crystal & case & functional & remark & segregation energy from a substitutional site in bulk Mo (negative if bound) (most stable site) [eV] \\
\hline
Ir at the Σ19 (116)[1-10] symmetric tilt grain boundary in bcc Mo & one solute atom per 0.61 nm² & RPBE & the same calculation in r2SCAN missed its lab check & -1.52 \\